Calculated properties

Compound & Case & Method & Remark & Result \\
\hline
SiO$_{2}$(101) (α-cristobalite, OSiMe3: 2.4 nm⁻², OH: 2.4 nm⁻²) & Cl atom (bonded to B; one of 3 alike) of intact adsorbed BCl3, coverage 0.61 × 10¹⁴ cm⁻² & HSE06 ΔSCF on r²SCAN+rVV10 geometries & not checked against measurements; one of several forms of this termination; at best metastable, as a reacted form is lower & Cl 2p3/2 CLS vs. B-bonded Cl in gas-phase BCl$_{3}$ -2.63 eV \\
clean W(110) & O atom (in C6H5CoO; bonded to C, and to 2 W of the surface) of reacted CoCp(CO)2 (split into C6H5CoO (on W) and CO (on W)), coverage 0.88 × 10¹⁴ cm⁻² & r²SCAN ΔSCF on r²SCAN+rVV10 geometries & its lab check passed, but had no case like this; other products may be lower & O 1s core-electron binding energy (CEBE) from E$_{F}$ on a scale anchored to one measured line 531.20 eV \\
isolated neutral Rh–Hf atom pair & energies in the center-of-mass system, collision at zero impact parameter, lowest state found & scalar-relativistic CCSD(T) & not checked against measurements & minimum internuclear distance at a collision energy of 300 eV 0.935 angstrom; minimum internuclear distance at a collision energy of 1000 eV 0.712 angstrom \\
amorphous InGaZnO4 & O atom (bonded to 1 Ga and 2 Zn; to 1 In, 1 Ga and 2 Zn without the defect; 3.16 Å from the defect) at interstitial H (charge +1; as a hydroxyl; nearest metals Zn at 2.3 Å, Ga at 2.5 Å, Zn at 2.6 Å, Ga at 2.7 Å and Zn at 3.4 Å) & HSE06 on r²SCAN geometries & such values missed their lab check; a learned potential made the glass; the sign means little, as η is near 1 & nuclear quadrupole coupling constant C_Q of ¹⁷O -3.68 MHz \\
clean Ru(0001) & Cl atom (bonded to W, and to 2 Ru of the surface; one of 2 alike) of intact adsorbed WCl5, coverage 0.99 × 10¹⁴ cm⁻² & RPBE ΔSCF on r²SCAN+rVV10 geometries & its lab check passed, but had no case like this; at best metastable, as a reacted form is lower & Cl 2p3/2 core-electron binding energy (CEBE) from E$_{F}$ on a scale anchored to one measured line 199.01 eV \\
OH-terminated amorphous Al$_{2}$O$_{3}$ (7.2 OH nm⁻²) & reaction Mo(CO)6 → Mo(CO)5* + CO at a full inhibitor layer of methanethiol (bound by MeSH + OH* → CH3S* + H2O; 4.5 per nm²), lateral cell area: 1.11 nm² & ωB97M-V//r²SCAN+rVV10 & not checked against measurements; one patch of a glass that a learned potential made; the slab has a lower form & ΔE, separated reactants → adsorbed products 1.06 eV; net reaction energy with reactants and products at infinite separation 1.24 eV \\
the gas-phase dissociative electron attachment e⁻ + ReO3 → ReO2 + O⁻ & - & CCSD(T)//ωB97X-D3(BJ) & not checked against measurements; some of this molecule's thresholds have a large triples correction & thermodynamic threshold (T = 0 K) 5.12 eV \\
C$_{2}$H$_{2}$ on (010)-oriented NiSi with a mixed Ni/Si terminating layer (crystal axes chosen so that b < a < c) & - & optB88-vdW//rev-vdW-DF2 & the same calculation in rev-vdW-DF2 missed its lab check & binding energy to the surface (negative if bound) -2.69 eV; formation energy w.r.t. CH$_{4}$(g) + H$_{2}$(g) 1.74 eV \\
Si(100)-(2×1):H with one H bonded to each Si of every dimer & band of the rock of CH3 bonded to O (4 modes per cell) at the reacting site after the step Si-H* + Si(nPr)(OMe)3 → Si-Si(nPr)(OMe)2* + MeOH, lateral cell size 1.2 nm² & DFT (PBEsol) & the product may have lower forms & harmonic freq. (intensity-weighted avg.) 1149 1/cm \\
monoclinic hafnium dioxide & ruthenium substituting for hafnium (Ru$_{Hf}$), charge +2, spin 1, about C1 symmetry, nucleus: O with 1 Ru at 1.98 Å and 2 Hf at 2.11 Å, 1.98 Å from the atom with the most spin & r²SCAN on HSE06 geometries & - & ¹⁷O quadrupolar coupling constant C$_{Q}$ -6.17 MHz; ∫(ρ↑ − ρ↓) dV over the atom's Voronoi cell 0.048 electrons \\
H transfer from adsorbed acac to the Mo(321) surface to form adsorbed CH$_{3}$C(O)CHC(CH$_{2}$)O & acac: acetylacetonate & rev-vdW-DF2 & not checked against measurements & reaction energy at infinite separation of the adsorbed species -0.64 eV \\
S substituting for Si at the coincidence interface of C54 TiSi2(001) with Ru(0001) & interfacial solute concentration 1 atom per 0.79 nm², surface meshes matched 1:3, azimuthal rotation 29.9°, epitaxial strains in Ru of 2% and 1.4%, Miller indices for a < b < c & r2SCAN meta-GGA & not checked against measurements; an idealized interface, with no sites tried inside the Ru; the conductor would break within itself first & ΔE$_{FS}$ of a substitutional solute, bulk TiSi$_{2}$ site to TiSi$_{2}$ fracture surface (negative if bound) -1.62 eV \\